DFT results

r²SCAN run on La2Si3O9 (P6_3/m), (0001) slab, top layer La, then 3 O finished: perpendicular relaxation of the outermost lanthanum atoms away from the slab's central plane = -0.46 Å
r2SCAN+rVV10 run on ordered LaAs0.25P0.75 (Cmmm), (110) slab, top layer half a plane of AsP, then 2 La finished: perpendicular relaxation of the outermost phosphorus atoms away from the slab's central plane = -0.40 Å, perpendicular relaxation of the outermost arsenic atoms away from the slab's central plane = -0.25 Å
r2SCAN+U run on Ba2VO4 (I4/mmm), (001) slab, top layer BaO, then VO2 finished: perpendicular relaxation of the outermost barium atoms away from the slab's central plane = -0.02 Å, perpendicular relaxation of the outermost oxygen atoms away from the slab's central plane = -0.03 Å
r²SCAN run on BaIrAl9 (P6_3/mmc), (10-10) slab, top layer half a plane of Ba, then Al finished: perpendicular relaxation of the outermost barium atoms away from the slab's central plane = -0.14 Å
r²SCAN run on SrRuO4 (I4_1/a), (001) slab, top layer 2 O, then SrRu finished: perpendicular relaxation of the outermost oxygen atoms away from the slab's central plane = -0.06 Å
r²SCAN run on NbAu (Cmme), (111) surface, ending in Au over Nb finished: perpendicular relaxation of the outermost gold atoms away from the slab's central plane = 0.02 Å
r²SCAN run on barium zinc niobate (Ba3ZnNb2O9) (P-3m1), (0001) slab, top layer half a plane of Zn, then BaO3 finished: perpendicular relaxation of the outermost zinc atoms away from the slab's central plane = -0.64 Å
r²SCAN run on MnPdSi (P-62m), (20-21) slab, top layer half a plane of Pd, then MnSi, pattern: 2 of 2 that end so finished: perpendicular relaxation of the outermost palladium atoms away from the slab's central plane = -0.24 Å
r²SCAN run on orthorhombic bismuth trifluoride, (001) slab, top layer 2 F, then F finished: perpendicular relaxation of the outermost fluorine atoms away from the slab's central plane = 0.12 Å
r2SCAN+rVV10 run on Sc4AsTe4 (C2/m), (101) slab, top layer ScTe2 (out of Sc4AsTe4), then Sc3AsTe2 (out of Sc4AsTe4) and Sc4AsTe4 finished: perpendicular relaxation of the outermost scandium atoms away from the slab's central plane = -0.22 Å
r²SCAN run on GeV4S8 (F-43m), (100) surface, ending in 2 S over 2 S and 2 V finished: perpendicular relaxation of the outermost sulfur atoms away from the slab's central plane = 0.01 Å
r²SCAN run on BaMo2TeO9 (P2_1), (100) slab, top layer O (out of 3 O), then 2 O (out of 3 O) and Mo2O finished: perpendicular relaxation of the outermost oxygen atoms away from the slab's central plane = 0.04 Å
r²SCAN run on Li3SrMnN3 (R-3), (10-14) slab, top layer Li (out of LiN), then N (out of LiN) and Li finished: perpendicular relaxation of the outermost lithium atoms away from the slab's central plane = -0.20 Å
r2SCAN+rVV10 run on Ba2Ni2Ge (R-3m), (0001) surface, ending in Ba over Ni finished: perpendicular relaxation of the outermost barium atoms away from the slab's central plane = -0.04 Å
r²SCAN run on Ag3AuS2 (R32), (02-21) surface, ending in S over Ag finished: perpendicular relaxation of the outermost sulfur atoms away from the slab's central plane = 0.30 Å
r²SCAN run on NaCuZr2F11 (P-1), (011) slab, top layer half a plane of F, then 2 F finished: perpendicular relaxation of the outermost fluorine atoms away from the slab's central plane = -0.18 Å
r²SCAN run on CsTl (Fddd), (010) slab, top layer CsTl, then Cs4Tl4 finished: perpendicular relaxation of the outermost cesium atoms away from the slab's central plane = 0.12 Å, perpendicular relaxation of the outermost thallium atoms away from the slab's central plane = 0.10 Å
r2SCAN+rVV10 run on ordered Hg0.4Cd0.4Zn0.2Te (I-4m2), (1110) slab, top layer Hg2Cd2ZnTe5, then Hg2Cd2ZnTe5 finished: perpendicular relaxation of the outermost cadmium atoms away from the slab's central plane = -0.59 Å, perpendicular relaxation of the outermost mercury atoms away from the slab's central plane = -0.56 Å, perpendicular relaxation of the outermost zinc atoms away from the slab's central plane = -0.68 Å
r²SCAN run on BaSc4Si5O17 (P2_1/m), (010) slab, top layer half a plane of O, then ScO finished: perpendicular relaxation of the outermost oxygen atoms away from the slab's central plane = 0.04 Å
r²SCAN run on YTiSi (P4/nmm), (001) slab, top layer Y, then Si finished: perpendicular relaxation of the outermost yttrium atoms away from the slab's central plane = -0.08 Å
r2SCAN+U run on anapaite (Ca2Fe(PO4)2·4H2O), (100) slab, top layer O, then H finished: perpendicular relaxation of the outermost oxygen atoms away from the slab's central plane = -0.08 Å
r²SCAN run on D0a Cu3Al, (010) slab, top layer half a plane of CuAl, then 2 Cu finished: perpendicular relaxation of the outermost aluminum atoms away from the slab's central plane = -0.10 Å, perpendicular relaxation of the outermost copper atoms away from the slab's central plane = -0.09 Å
r²SCAN run on LaAu2Si2 (I4/mmm), (001) slab, top layer half a plane of La, then Si finished: perpendicular relaxation of the outermost lanthanum atoms away from the slab's central plane = -0.35 Å
r²SCAN run on Ga2SiSe (I-42d), (101) slab, top layer half a plane of Ga, then Se finished: perpendicular relaxation of the outermost gallium atoms away from the slab's central plane = -0.74 Å
r²SCAN run on silver subfluoride (Ag2F) (P-3m1), (0001) surface, ending in half a plane of F over Ag finished: perpendicular relaxation of the outermost fluorine atoms away from the slab's central plane = -0.37 Å
r²SCAN run on Np2Co2In (P4/mbm), (110) slab, top layer half a plane of In, then Np finished: perpendicular relaxation of the outermost indium atoms away from the slab's central plane = 0.01 Å
r²SCAN run on Nb4V2Si5 (Ibam), (010) slab, top layer half a plane of Si, then NbSi finished: perpendicular relaxation of the outermost silicon atoms away from the slab's central plane = -0.22 Å
r²SCAN run on double perovskite Sr2LuIrO6, (010) slab, top layer O, then O and Sr finished: perpendicular relaxation of the outermost oxygen atoms away from the slab's central plane = -0.35 Å
r²SCAN run on CaAl2Ge2 (P-3m1), (0001) slab, top layer Al, then Ge finished: perpendicular relaxation of the outermost aluminum atoms away from the slab's central plane = -0.19 Å
r²SCAN run on AuAlS2 (P6_3/mmc), (11-20) slab, top layer AuAlS2, then AuAlS2 finished: perpendicular relaxation of the outermost gold atoms away from the slab's central plane = -0.15 Å, perpendicular relaxation of the outermost sulfur atoms away from the slab's central plane = 0.15 Å, perpendicular relaxation of the outermost aluminum atoms away from the slab's central plane = -0.37 Å
r2SCAN+rVV10 run on Ag(NH3)Br (P21/m), (010) surface, ending in H over AgNHBr finished: perpendicular relaxation of the outermost hydrogen atoms away from the slab's central plane = 0.16 Å
r2SCAN+rVV10 run on SrLaO (C2/m), (20-1) surface, ending in O over La finished: perpendicular relaxation of the outermost oxygen atoms away from the slab's central plane = -0.04 Å